Task: estimate the hybrid DFT (HSE06) result for Rb2BaSiSe4 in I-42m.
Answer: mass per unit volume 3.666 g/cc, mean NN distance 2.670 Å, lattice parameter a 8.678 Å, c-axis lattice parameter 7.846 Å and avg. NN distance at the Rb site (4 neighbors) 3.357 Å

Task: estimate the DFT (PBEsol) result for Sc2InS in R-3m (-3% uniaxial strain along [1-100]).
Answer: electronic density of states near the Fermi level (within about 0.2 eV) 0.496 states/eV per atom, mean Fermi speed 4.053 10⁵ m/s, E_strained − E_unstrained 5.729 meV atom⁻¹ and uniaxial stress (tension positive) -3.060 GPa

Task: estimate the PET-OMAD-S (machine-learned potential) result for La4ZnCd2HgSi4 in C2 (at 1.5 GPa).
Answer: average volume per atom 23.0 Å3/atom

Task: estimate the WC result for ordered Hg0.25Mg0.75S in R3m, no. 160.
Answer: electron effective mass m* 0.18 m_e

Task: estimate the DFT (r2SCAN) result for CdCuCoCr in P4/nmm, no. 129 (constrained to the CrCoCuIn lattice).
Answer: net spin moment 1.01 Bohr magnetons per atom

Task: estimate the DFT (r2SCAN) result for V2YO6 in C2/m, no. 12.
Answer: avg. NN distance at the Y site (6 neighbors) 2.276 Å

Q: What does DFT (PBEsol) give for ordered Mg0.5Hg0.5GeP2 in I-4, no. 82 (-2.4% [001] uniaxial strain)?
A: The strong-absorption onset (α = 10 μm⁻¹) is 1.784 eV, the 589 nm reflectivity is 44.36 %, the refractive index n (λ = 589 nm) is 4.599, the imaginary part of the refractive index at 589 nm is 1.310, the refractive index n (λ = 193 nm) is 1.419 and the imaginary part of the refractive index at 193 nm is 2.347.

Task: estimate the hybrid DFT (HSE06) result for BiIrSr2O6 in P-1, no. 2 (remark: not the ground state).
Answer: highest spin magnetic moment among all atomic sites 1.039 Bohr magnetons

Q: What does hybrid DFT (HSE06) give for Hg4PbMg2Se7 in R3m, no. 160?
A: The calculated electronic band gap is 0.69 eV.

Task: estimate the r²SCAN+rVV10 result for FeCuBr2I2 in P1, no. 1.
Answer: highest spin magnetic moment among all atomic sites 3.714 Bohr magnetons

Task: estimate the DFT (PBEsol) result for NiIrGe2 in P21/c (-2.25% biaxial strain in the (001) plane).
Answer: electronic density of states near the Fermi level (within about 0.4 eV) 0.332 states/eV per atom, E_strained − E_unstrained 11.05 meV atom⁻¹ and average in-plane stress (tensile positive) -5.454 GPa

Q: What does PET-OMat-S (machine-learned potential) give for ZnSc6Se2 in P-62m, no. 189?
A: The average volume per atom is 20.5 Å3/atom.

Q: What does SevenNet-0 (machine-learned potential) give for KClF6 in R-3m?
A: The average volume per atom is 16.8 Å3/atom.

Task: estimate the DFT (r2SCAN) result for Ga2CoO6 in Pnnm, no. 58.
Answer: net spin moment 0.33 Bohr magnetons per atom

Q: What does DFT (r2SCAN) give for Bi3AsS3 in P21/m?
A: The formation energy is -0.27 eV per atom.

Q: What does MS1 give for 2H-NiSrO3 (-3% [1-100] uniaxial strain)?
A: The calculated smallest valence-to-conduction band gap at the same k-point is 2.212 eV.

Q: What does MACE-MPA-0 (machine-learned potential) give for PtZrO4 in I4_1md, no. 109?
A: The lowest optical-branch frequency at the BZ center (negative for an imaginary mode) is 85.31 cm^-1.

Task: estimate the hybrid DFT (HSE06) result for ordered Mg0.25Cd0.75Se in C2/m, no. 12 (+3% [100] uniaxial strain).
Answer: longest Cd bond length in the first coordination shell 2.873 Å and mean transverse normal strain -0.822 %

Task: estimate the LAK result for Fe2LaSi in P6_3/mmc, no. 194.
Answer: net spin moment 1.11 Bohr magnetons per atom

Measurements on unstrained InSe (rhombohedral, R3m) find a smallest direct gap of 1.35 eV.
Q: What does optPBE-vdW give for InSe in C2/m (-1.5% biaxial strain in the (100) plane) (remark: doubtful: the k-points may have missed a band edge, or a crossing of bands)?
A: The calculated smallest valence-to-conduction band gap at the same k-point is 1.081 eV.

Task: estimate the DFT (PBEsol) result for σ-Ni2P2O7 (remark: not the ground state).
Answer: m_h* (harmonic average over directions) 1.776 m_e and highest spin magnetic moment among all atomic sites 1.619 Bohr magnetons

Q: What does DFT (r2SCAN) give for Co8AgNiPt2 in P2/m, no. 10?
A: The net spin moment is 1.40 Bohr magnetons per atom.

Task: estimate the HLE17 result for GdCdAsO in P4/nmm (-2.4% biaxial strain in the (001) plane).
Answer: highest spin magnetic moment among all atomic sites 6.580 Bohr magnetons

Task: estimate the hybrid DFT (HSE06) result for HgAl2Po4 in I-4 (+2% biaxial strain in the (001) plane).
Answer: calculated smallest valence-to-conduction band gap at the same k-point 0.829 eV, E_strained − E_unstrained 2.694 meV atom⁻¹ and average in-plane stress (tensile positive) 0.612 GPa

Q: What does DFT (PBEsol) give for Ru5NbSi4 in P4/mmm, no. 123?
A: The incompressibility is 271 GPa.

Q: What does PBEsol+SOC give for Nb2Fe3Co in P63/mmc (at 12 GPa)?
A: The net spin moment is 0.31 Bohr magnetons per atom.

Task: estimate the HSE06+D3 result for CdLiI3 in C2/m, no. 12 (+1.6% [100] uniaxial strain).
Answer: average volume per atom 38.4 Å3/atom

Task: estimate the PET-OMat-S (machine-learned potential) result for Cr3Ta5 in P4/mmm, no. 123 (remark: without LO-TO splitting).
Answer: ω_max(Γ) 269 cm^-1

Task: estimate the DFT (PBEsol) result for NbPd2 in Immm (+3% uniaxial strain along [100], other dimensions held).
Answer: calculated electronic band gap 0.00 eV

Q: What does MACE-MPA-0 (machine-learned potential) give for SnAl2GeO7 in Cm, no. 8?
A: The lowest optical-branch frequency at the BZ center (negative for an imaginary mode) is -86.32 cm^-1.

Task: estimate the DFT (r2SCAN) result for Y5As in R-3m, no. 166.
Answer: mass per unit volume 4.489 g/cc, mean NN distance 3.204 Å, lattice parameter a 3.810 Å, c-axis lattice parameter 45.84 Å and avg. NN distance at the As site (6 neighbors) 2.798 Å

Q: What does GW (G0W0@HSE06) give for FeLiS2 in I-42d, no. 122?
A: The calculated smallest valence-to-conduction band gap at the same k-point is 3.563 eV.